Computed values

* (211)-oriented CaCu3O4 surface (Pm-3n, cubic): r2SCAN work function 4.76 eV
* (10-10)-oriented W2ReC3 surface (P-62c, hexagonal): r2SCAN work function 4.93 eV
* Y2NiRh (Fm-3m), (111) surface, no spin: r2SCAN work function 3.05 eV
* (101)-oriented LaNiC surface (P4_2/mmc, tetragonal), NM calculation: r2SCAN work function 2.79 eV
* wilkmanite (trinickel tetraselenide), (101) face: r2SCAN work function 5.32 eV
* (331)-oriented Sr2Ir surface (Fm-3m, cubic): r2SCAN work function 2.58 eV
* (110)-oriented vanadium monohydride surface (Cccm, orthorhombic): r2SCAN work function 4.46 eV
* Sr4Ta3VO12 (C2/m), (110) surface: r2SCAN work function 3.22 eV
* (10-10)-oriented Ba3MgTe2S3 surface (P6_3/mcm, hexagonal): r2SCAN+rVV10 work function 3.95 eV
* (110)-oriented In9O8 surface (Fm-3m, cubic): r2SCAN work function 4.30 eV
* Mo2N (I41/amd), (101) surface: r2SCAN work function 3.87 eV [observed: Mo2N (phase not stated): work function = 5.33 eV]
* (110)-oriented BeAl3 surface (Pm-3m, cubic): PBEsol work function 4.21 eV
* (20-1)-oriented Y2BC surface (C2/m, monoclinic): r2SCAN+rVV10 work function 3.59 eV
* (01-12)-oriented Pt5Al2O4 surface (P-3m1, trigonal): r2SCAN work function 5.17 eV
* (310)-oriented Ta3Nb surface (Pm-3n, cubic): r2SCAN work function 3.96 eV
* TaMoRe2 (Fm-3m), (111) surface: r2SCAN work function 4.03 eV
* (100)-oriented Mo4N2H surface (I-4m2, tetragonal): r2SCAN work function 3.87 eV
* (110)-oriented Fe4RuSi5 surface (P4/mmm, tetragonal), NM calculation: r2SCAN work function 4.97 eV
* MgPdAs (F-43m), (110) surface: PBEsol work function 4.39 eV
* (111)-oriented Nd3WCr2B12 surface (Cmmm, orthorhombic): r2SCAN work function 3.51 eV
* AlHf3S6 (I41/amd), (001) surface: r2SCAN+rVV10 work function 4.17 eV
* (011)-oriented Ca2TcC2 surface (Pnma, orthorhombic): PBEsol work function 2.00 eV
* (102)-oriented YWC2 surface (Pnma, orthorhombic): r2SCAN work function 3.27 eV
* ScGe2 (Cmcm), (130) surface: r2SCAN work function 4.18 eV
* (102)-oriented Ag2CuSbTe4 surface (I-42m, tetragonal): r2SCAN+rVV10 work function 5.26 eV
* (001)-oriented Ni3Ge surface (Pmmn, orthorhombic), NM calculation: r2SCAN work function 4.94 eV
* (0001)-oriented MgV2B6 surface (P6/mmm, hexagonal): r2SCAN work function 3.84 eV
* (0001)-oriented Ti5Ge2N8 surface (R-3m, rhombohedral): r2SCAN work function 5.37 eV
* rutile NbO2 (P42/mnm), (101) surface: r2SCAN+rVV10 work function 3.95 eV
* (20-1)-oriented tantalum diarsenide surface (C2/m, monoclinic): r2SCAN+rVV10 work function 5.16 eV
* (011)-oriented NiPd3Si4 surface (P2_1/m, monoclinic), NM calculation: r2SCAN work function 4.75 eV
* Pt6Si5 (P21/m), (21-3) surface: r2SCAN work function 5.10 eV